Simulation summary

| Compound | Case | Theory | Remark | Result |
|---|---|---|---|---|
| Si located at the Σ7 (321)[1̄11] symmetrical tilt grain boundary in body-centred cubic Mo | solute coverage of one atom per 0.93 nm² | RPBE | the same calculation in r2SCAN missed its lab check | segregation energy at the most stable site, relative to a substitutional site in bulk Mo (negative = favorable segregation) -0.91 eV |
| gas-phase reaction Be(NEtMe)2 → BeH(NEtMe) + MeN=CHMe | - | transition-state theory on ωB97M(2)//PBE0-D3(BJ) | not checked against measurements; the saddle lies below the separated products | base-10 logarithm of the high-pressure limiting rate constant (in s⁻¹) at 200 °C -4.8; base-10 logarithm of the high-pressure limiting rate constant (in s⁻¹) at 300 °C -1.6; base-10 logarithm of the high-pressure limiting rate constant (in s⁻¹) at 400 °C 0.6 |
| elementary step cyclo[CCH(O)CH₂CH₂CCHCH₂CH₂]* → cyclo[CCH(O)CH₂CH₂CCHCH₂CH]* + H* on the Rh(211) surface | - | harmonic transition-state theory on rev-vdW-DF2 | this method missed its lab check on barriers | log10 of the forward rate constant in s⁻¹ at 200 °C 11.8; log10 of the forward rate constant in s⁻¹ at 300 °C 12.1; log10 of the forward rate constant in s⁻¹ at 400 °C 12.3; log10 of the reverse rate coefficient in s⁻¹ per surface site at 300 °C, for unit coverages of the reacting species 6.1 |
| H/Si(100)-(2×1) (1 ML, one H per dimer atom) | surface Si atom (bonded to 3 Si, and to Si of the adsorbate; level with the adsorbate-free surface's top heavy atom) beside the adsorbed product of the step Si-H* + Si(nPr)(OMe)3 → Si-Si(nPr)(OMe)2* + MeOH, coverage 0.85 × 10¹⁴ cm⁻² | r2SCAN ΔSCF on r2SCAN+rVV10 geometries | its lab check passed, but had no case like this; the product may have lower forms | Si 2p3/2 binding energy (referenced to the vacuum level of the adsorbate-free surface, calibrated to one measured line) 103.81 eV; binding energy offset of the silicon 2p3/2 photoemission peak from the substrate's own peak -0.04 eV; Si 2p3/2 BE shift from the substrate line (initial-state part only) -0.17 eV; final-state component of the Si 2p3/2 CLS (referenced to the substrate line) 0.13 eV |